{"formula": "Bi4Sr4RbK3", "sg": "#107", "xc": "PBEsol+D3(BJ)", "remark": "doubtful: it includes the strain energy of another functional's geometry", "energy of mixing from RbSrBi and KSrBi in the P4/nmm structure [meV/atom]": 0.681}